Calculated properties

Si–Si bond rupture in aqueous medium with HF$_2$⁻ as the etching species (silicon represented by the cluster Si(OH)$_2$F–SiH$_3$), with 3 extra explicit water molecules and 1 M etchant, via an associative route
functional: PBE0-D3(BJ)/SMD//B3LYP-D4
remark: this method missed its lab check; the change with temperature is unreliable
log10 of the per-bond transition state theory rate in s⁻¹ at 80 °C in 1 M etchant: 1.5

PhSH adsorbed on hydroxylated monoclinic ZrO2(-111), with 4.5 bridging OH per nm², coverage 0.75 per nm², reacted: split into C6H5S (on Zr) and H (on O), 1 S-H bond opened
functional: rev-vdW-DF2//r2SCAN+rVV10
remark: not checked against measurements; other products may be lower
energy change on reactive adsorption of the gas-phase molecule (negative if exothermic): -1.32 eV

Y/W co-doped tetragonal Hf$_{0.5}$Zr$_{0.5}$O$_2$ (P42/nmc) with 12.5% Y and 6.25% W on the cation sites, fully relaxed Hf$_{13}$Zr$_{13}$Y$_4$W$_2$O$_{64}$ supercell, one special quasi-random structure
functional: r2SCAN+rVV10
remark: the tetragonal cell is distorted, and is tetragonal only on average
effective coordination number around Y: 7.4
average bond length of Y: 2.307 angstrom
effective coordination number around Hf: 6.2
average bond length of Hf: 2.112 angstrom
effective coordination number around Zr: 6.7
average bond length of Zr: 2.159 angstrom

monoclinic (P21/c) ZrO2 with Dy on 12.5% of the cation sites and compensating vacancies on 3.12% of the O sites, stress-free, one quasi-random Zr28Dy4O62 cell
functional: DFT-r2SCAN
remark: not checked against measurements
smallest pseudocubic lattice constant: 5.199 angstrom
length of the middle pseudocubic axis: 5.246 angstrom
longest pseudocubic lattice parameter: 5.356 angstrom

NiSi (nickel silicide) (Pnma), (102)-oriented surface, outer planes as cut: Si/Si/Ni/Si at depths of 0.0/0.1/0.3/0.4 Å, axes: 5.2 × 3.4 × 5.6 Å
functional: RPBE//rev-vdW-DF2
remark: not checked against measurements
E$_{vac}$ − E$_F$: 4.56 eV
measured: NiSi (Pnma): work function 4.82 eV

amorphous GaZnO_x (Ga/Zn = 2/1), O atom (bonded to 2 Ga and 1 Zn; 2.98 Å from the defect) at an O vacancy holding two H (charge +2; as one H on metal and a hydroxyl; the missing O was bonded to 3 Ga; nearest metals Ga at 1.6 Å, Ga at 2.0 Å, Ga at 2.7 Å, Ga at 3.4 Å and Ga at 3.4 Å)
functional: DFT-r2SCAN
remark: not checked against measurements; a learned potential made the glass; includes a lasting rearrangement of the glass; without the cell's charged background, about 0.2 eV higher per unit of positive charge; with the core hole its sign may differ
initial-state O 1s binding energy relative to the average for oxygen in the defect-free film: 0.47 eV
initial-state O 1s core-level binding energy shift relative to the same atom in the defect-free structure: 0.05 eV

CF$_2$ on Si(100)-(2×1) with each dimer atom capped by a single H, molecular adsorbate, areal density 0.85 nm⁻²
functional: rev-vdW-DF2//r2SCAN+rVV10
remark: not checked against measurements; at best metastable, as a reacted form is lower in r2SCAN+rVV10
E$_{ads}$ (negative for stable adsorption): -0.16 eV

[Si(C$_2$H$_4$NO$_2$)(OH)$_5$]²⁻(aq), octahedral, singlet, ligand bound by 1 amine N; ligand, in any protonation state: glycinate
functional: B3LYP-D4/C-PCM with 12 explicit outer waters
average Si–N(amine) bond length: 2.092 angstrom
mean Si–O(hydroxido) bond length: 1.770 angstrom
number of solute–outer water hydrogen bonds with the solute as donor: 1
number of H-bonds accepted by the solute from the outer waters: 9

pristine (111) facet of Cu, ordered monolayer of the thiol C12H10S (R-SH → RS* + ½ H2, R = biphenyl-4-yl), surface density 5.21 molecules per nm², 2 in each cell
functional: optB88-vdW on rev-vdW-DF2 geometries
remark: not checked against measurements; noisy by about 0.05 eV
work function of the unfunctionalized surface: 5.09 eV

low-density a-InGaZnO$_4$ (ρ = 5.53 g/cm³), O atom (neighbours Ga at 1.84 Å (which has 4 O), Zn at 1.96 Å (4 O), In at 2.04 Å (4 O); 2.08 Å from the defect) at an O vacancy (charge +1; the missing O was bonded to 2 In and 1 Ga; nearest metals In at 2.0 Å, In at 2.2 Å, Ga at 2.8 Å, Zn at 3.8 Å and Zn at 4.0 Å)
functional: HSE06 on r2SCAN geometries
remark: a learned potential made the glass; this form is never the stable one in HSE06
s-channel spin population in the atom's projector augmented-wave sphere: 0.005 electrons
atomic p spin population (PAW sphere): 0.043 electrons

ZnSe (zinc selenide) (F$\bar{4}$3m), coherent twin boundary on (111), rotational twin, 2% biaxial compressive strain in-plane
functional: LDA on r2SCAN geometries
remark: not checked against measurements
fault energy per unit area: 6.8 mJ/m²

gas-phase reaction SnMe3(NSi2H6) → SnMe3 + NSi2H6, NSi2H6: disilylamido
functional: CCSD(T)//PBE0-D3(BJ)
remark: not checked against measurements
bond-breaking enthalpy at 298 K: 377.3 kJ mol⁻¹

Si$_2$N$_2$O in non-crystalline form, reaction Si-N + H2 → Si-H + H-N of one molecule with one Si-N bond, one scissile bond of 1.77 Å selected for a low-lying transition state, with 4 N around the target Si and 3 Si around the leaving N, whose other bonds are at 120° and 132° to it
functional: rev-vdW-DF2 on r2SCAN+rVV10 geometries
remark: not checked against measurements; a learned potential made the glass
ΔE(free molecule + empty glass → pre-reaction complex): 0.58 eV

clean (0001) surface of ruthenium, reaction Ru(cymene)(chd) → Ru(cymene)* + chd* (Ru(cymene)(chd) = (1,3-cyclohexadiene)(p-cymene)ruthenium) at a full inhibitor layer of butanethiol (bound by BuSH → C4H9S* + ½ H2; 5.7 per nm²), less one molecule per cell,, 1.57 nm² periodic slab model
functional: rev-vdW-DF2//r2SCAN+rVV10
remark: not checked against measurements; from a constrained structure, not a true saddle
transition-state level, with the zero of energy at the separated reactants: 5.68 eV
surface reaction barrier starting from the adsorbed state: 6.41 eV
transition-state energy difference between the inhibited and uninhibited surfaces (inhibited − uninhibited, each at its best site): 7.89 eV

neutral K atom interacting with a neutral Ni atom in vacuum, zero of energy at infinitely separated atoms, lowest electronic state obtained
functional: scalar-relativistic ωB97M-V
remark: not checked against measurements
interatomic potential at 1.1 Å: 40.50 eV
interatomic potential at 1.2 Å: 25.20 eV
interatomic potential at 1.3 Å: 15.43 eV
interatomic potential at 1.4 Å: 9.326 eV
interatomic potential at 1.5 Å: 5.613 eV
interatomic potential at 1.6 Å: 3.410 eV

rutile SnO2 (P42/mnm), vacancy of O next to a vacancy of Sn, charge -1, spin 1/2, about C1 symmetry, nucleus: Sn with 6 O at 1.97 to 2.10 Å, 3.82 Å from the atom with the most spin
functional: DFT-HSE06
remark: the isotropic part lacks core polarization
¹¹⁹Sn isotropic hyperfine parameter: 10.5 MHz
anisotropic ¹¹⁹Sn hyperfine coupling constant b (A∥ = a + 2b): -0.49 MHz

ZnI_ads → Zn_ads + I_ads on the (110) surface of molybdenum
functional: rev-vdW-DF2
remark: this method puts whole depositions too far uphill; a bond is so stretched that an adsorbate may be little more than its pieces
ΔE$_{rxn}$ (species adsorbed separately): -0.25 eV

amorphous oxide with a metal composition of In:Ga:Zn = 2:1:3, O atom (bonded to 4 In; 3.50 Å from the defect) at interstitial H (charge -1; as a hydroxyl; nearest metals Zn at 2.4 Å, Ga at 2.5 Å, In at 2.7 Å, In at 2.7 Å and In at 2.7 Å)
functional: HSE06 on r2SCAN geometries
remark: such values missed their lab check; a learned potential made the glass; metals trap two of the electrons, and in HSE06 such forms are almost never as stable as charge +1; includes a lasting rearrangement of the glass
oxygen-17 quadrupolar coupling C_Q: 2.71 MHz

transition state in the aqueous cleavage of the Si-Si bond of SiH2(SiH3)-SiH3 (a cluster model of silicon) by water (helped by HF), 3 further explicit waters, etchant at 1 mol/L, direct path with no adduct; at this point: Si-O forms, Si-Si breaks and 4 H transfers
functional: B3LYP-D4/C-PCM
Si–Si distance to the leaving group: 3.305 angstrom
magnitude of the unstable-mode frequency: 388 1/cm
length of the forming Si–O bond: 1.720 angstrom
entering group–reaction centre–leaving group angle: 173 deg

the gas-phase reaction BF3 + NH3 → BF2(NH2) + HF
functional: r2SCAN-D4//PBE0-D3(BJ)
remark: not checked against measurements; the barrier from the reactants' complex may be much higher
Δ‡H (one step, 298 K, from separated reactants): 48.8 kJ mol⁻¹

anatase TiO2 with 2 Y for Ti and 1 O vacancy in 16 formula units, lowest arrangement found, stress-free, space group P1, the ideal anatase cell's axes a ≤ b
functional: PBEsol on r2SCAN+rVV10 geometries
remark: this method missed its lab check; the anatase cell is probably only metastable
high-frequency dielectric constant along a: 6.14
high-frequency dielectric constant along b: 5.85
ε$_∞$ (E ∥ c): 5.59

4H-SiC:Sb (P63mc, 1.56% of Si sites, [Sb] = 7.6×10²⁰ cm⁻³), ordered neutral h-site dopants, 4 C neighbors, undoped-host lattice (r2SCAN), site sym. 3m, w/o SOC
functional: LAK on r2SCAN geometries
remark: not checked against measurements; another form is close in energy, and other methods may prefer it
rigid-band Fermi level above the CBM of the pristine host at the same electron density: 0.284 eV
D(E$_F$) for rigid bands of the pure host at matched electron density: 5.8e+21 per eV per cm³

gaseous B(vinyl), name: vinylboron
functional: ωB97M-V//ωB97X-D3(BJ)
remark: not checked against measurements
IP_vert: 8.65 eV
AIE: 8.54 eV
vertical electron affinity EA_v: 0.24 eV
adiabatic electron affinity E$_{ea}$: 0.61 eV
vertical photodetachment energy of the anion: 0.79 eV

wurtzite GaN doped with 41.7% Y on the cation sites, fully relaxed Ga$_{28}$Y$_{20}$N$_{48}$ supercell, one special quasi-random structure
functional: DFT (LDA)
remark: not checked against measurements
kt²: 15.3 %